r²SCAN run on YbPtSb (F-43m), (110) surface, 6.9 Å film finished: mean distance to the nearest neighbour = 2.742 Å, distance between the film's outermost nuclei = 4.833 Å, shortest distance between two atoms = 2.684 Å
HSE06 run on intermetallic PdNi4(110) slab (I4/m), t_film = 12.0 Å finished: work function = 4.11 eV
r²SCAN run on manganese silver indium selenide MnAgIn2Se4 (I-42m), neutral Ag-on-In antisite, pure-element reservoirs, 32-atom supercell finished: defect formation energy = -0.52 eV
PBEsol run on NaPbIrH6 (F-43m) (remark: without LO-TO splitting) finished: top optical phonon = 1987 cm-1
SOGGA11 run on TiO (P-62m), Fe substituting for Ti (6-fold site), 1 in 18 (remark: doubtful: the average over energy may be far from the value at the Fermi level itself, and can even change the other way) finished: density of states within about 0.4 eV of the Fermi level = 0.235 states/eV per atom
PBEsol run on titanium telluride Ti5Te4 (I4/m), substitutional Pt impurity at the Ti site (12-fold site), 1 out of 15 finished: substitution energy = -0.03 eV
r²SCAN run on RbLi2SbBr6 (R-3) (remark: doubtful: it includes the strain energy of another functional's geometry) finished: energy of formation = -1.49 eV/atom
r²SCAN run on tantalum copper germanide TaCuGe (Pnma) finished: volume = 14.6 Å³/atom
r²SCAN run on Na3LiH12Si8O24 (P1) finished: mean electronic relative permittivity = 2.303, long-wavelength refractive index (mean over directions) = 1.518
rev-vdW-DF2 run on Pt4Se6TeS (Cm) finished: energy of formation = -0.38 eV/atom
r²SCAN run on Ru2PdNi3GeSi2 (Amm2) finished: energy of formation = -0.44 eV/atom
HSE06 run on K2AuIBr4 (C2/m) finished: mean distance from I to its nearest neighbour = 3.467 Å, mean distance from Br to its nearest neighbour = 2.470 Å